Simulation summary

Crystal; Case; Functional; Remark; Result
single gas-phase pair of neutral Al and Te atoms; spin treatment: unrestricted, state: lowest found; scalar-relativistic Hartree-Fock; unlike r2SCAN's; "number of excess majority-spin electrons at a distance of 0.5 Å 3; number of excess majority-spin electrons at a distance of 0.6 Å 3"
amorphous 1:1:4 indium-gallium-zinc oxide; O atom (bonded to 1 Ga and 3 Zn at 1.97 to 2.05 Å), defect-free, melt-quenched sample 2; LAK on r2SCAN geometries; "such values missed their lab check; a learned potential made the glass"; nuclear quadrupole coupling constant C_Q of ¹⁷O -2.13 MHz